Calculated properties

1. CaHfGeO5 in C2/c, +1% biaxial strain in the (001) plane: mBJ theoretical direct band gap 5.842 eV
2. AlNiAgTi in #216: HSE12s theoretical VBM–CBM gap 0.00 eV
3. CuPtAsS2 in #36: TASK electronic DOS in a window of about ±0.2 eV centered on the Fermi energy 0.050 states/eV per atom
4. LaAu4 in I4/mmm: PET-OMAD-S (machine-learned potential) G_Hill 10.22 GPa, Hill Young's modulus E_H 29.72 GPa, elastic tensor component C11 144.4 GPa, elastic tensor component C12 108.4 GPa, elastic tensor component C13 79.97 GPa, elastic tensor component C33 136.5 GPa
5. delafossite CuAlO2 in R-3m: HSE06 minimum optical phonon frequency ω_min at the Γ point (imaginary modes negative) 152.3 cm-1
6. ZnLuIn in #189: r2SCAN formation energy -0.46 eV/atom
7. SnAg2Se3 in #44: HSE06 (remark: doubtful: it includes the strain energy of another functional's geometry) formation energy -0.32 eV/atom
8. AlTlCaS4 in #63: HSE06 theoretical VBM–CBM gap 1.66 eV
9. B2PAs in #26: r2SCAN-L theoretical direct band gap 1.283 eV
10. IrSi2 in #64: PBEsol K_0 210 GPa
11. InNi6Ti in #123: PET-OMat-S (machine-learned potential) (remark: without LO-TO splitting) ω_max(Γ) 269 cm-1
12. Ruddlesden-Popper Fe2Sr3O6 in #139, +1.5% [001]/[110] shear strain: HISS (remark: not the ground state) largest local spin magnetic moment μ_spin 4.069 μ_B
13. BeGeN2 in I-42d: optPBE-vdW V/N 9.5 Å³/atom
14. AgAu4Zr in #12: HSE06 (remark: doubtful: it includes the strain energy of another functional's geometry) formation energy -0.31 eV/atom
15. Rh2CaGe2 in #139: r2SCAN+SOC V/N 17.9 Å³/atom
16. BaCoF6 in R-3m: PET-OMat-S (machine-learned potential) K_0 46 GPa